| compound | theory | remark | σ of ε(+2/0) over sites [eV] | transition energy E(+2/0), standard deviation over sites, after any downhill jump in each charge state [eV] | σ of the (+2/0) transition level over sites, same site for both charge states [eV] |
|---|---|---|---|---|---|
| O-vacancy defect in low-density a-InGaZnO₄ (4.75 g cm⁻³) | HISS | a learned potential made the glass; not checked against measurements | 0.48 | 0.34 | 0.42 |